compound, symmetry, case, theory, result
LuScFe6B4, "P6/mmm, No. 191", -, DFT (r2SCAN), total magnetic moment per atom 0.00 μ_B/atom
Cs2Ag3InSe4, "P42/nnm, No. 134", -, r2SCAN+rVV10, volumetric mass density 6.02 g cm⁻³; E_hull (compound itself excluded from the hull) 13 meV atom⁻¹; cohesive energy (E_coh) 3.22 eV/atom
Ta2CN2, P-3m1, compare: mixture, RPBE, Eg (RPBE) 0.64 eV
TiCoP, Pnma, -, DFT (r2SCAN), modulus of rigidity (G) 142 GPa; E-modulus 352 GPa
NaMnPd2O6, "Cmcm, No. 63", -, r2SCAN+U, volumetric mass density 4.78 g cm⁻³
MgMn2Cr2Se6, R-3, transition: Curie, "r2SCAN fit to orders, Monte Carlo", TC (energy-mapping method) 184 K
(HClO)(BrClO), "P21, No. 4", -, r2SCAN+D4, volumetric mass density 2.31 g cm⁻³; E_hull (compound itself excluded from the hull) 245 meV atom⁻¹
BaIn3S5Cl, "P1, No. 1", -, r2SCAN+rVV10, volumetric mass density 4.27 g cm⁻³; cohesive energy (E_coh) 3.87 eV/atom